Calculated properties

* Ba2Lu2S5 [Amm2]: r2SCAN with spin-orbit coupling VB-edge spin splitting Δv from r2SCAN 2 meV, Rashba spin-orbit coupling strength at the top of the valence band in r2SCAN 0.13 eV Å, r2SCAN share of the spin texture along one axis near the VBM 100 %, overall uniaxial spin fraction at the valence band maximum in r²SCAN 100 %, r2SCAN spin splitting at the conduction band minimum 0.000 meV
* V2W2GeC3 [P-6m2], no spin: DFT (r2SCAN) mass density 10.70 g/cm³, cohesive energy per atom 6.75 eV per atom, density of states at the Fermi level 0.603 per eV per atom
* BaNiS2 [P4/nmm]: DFT (PBE) ΔHf -1.23 eV per atom
* MgBeSe2 [I-42d]: DD-r2SCANH with spin-orbit coupling computed Eg 4.21 eV
* lithium zinc thiophosphate (LiZnPS4) [P-421m]: r2SCAN+rVV10 ΔHf -0.76 eV per atom
* MgMnS2 [Pmma]: r2SCAN+rVV10 transport spin polarization for the optimal current direction 0.0 %, maximum altermagnetic splitting ΔE_max 0.00 eV, average altermagnetic (AM) splitting of opposite-spin bands 0.000 eV, energy gain of the most stable altermagnetic configuration over the lowest non-altermagnetic one -2.6 meV per magnetic atom
* LiSi2B [P42/mnm]: DFT (r2SCAN) incompressibility 100 GPa
* MgTi(BO3)2 [R-3]: r2SCANh computed Eg 4.35 eV
* FePO3F [Cmc21]: r2SCAN+U mass density 3.57 g/cm³
* MnBO3 [R-3]: hybrid DFT (HSE06) computed direct gap Eg^dir 3.06 eV, mass density 4.15 g/cm³
* CaPt2Cu3 [P6/mmm]: DFT (r2SCAN) incompressibility 135 GPa
* Li2GeSe2S [Cmc21]: r2SCAN+rVV10 ΔHf -0.92 eV per atom